Computed values

At the DFT-HSE06 level, Au on In's site in bixbyite In2O3 (space group Ia-3) (charge +1, spin 1/2, on the In site with 6 O at a mean 2.18 Å, about Ci symmetry, nucleus: In with 6 O at 2.12 to 2.28 Å, 3.38 Å from the atom with the most spin, mean of 2 alike) (remark: this charge is never the stable one; the isotropic part lacks core polarization) shows an A(¹¹⁵In) principal value (smallest in magnitude) of -51.9 MHz, a ¹¹⁵In A-tensor principal component (middle in magnitude) of -53.4 MHz and a largest-magnitude principal value of the ¹¹⁵In hyperfine tensor of -55.3 MHz.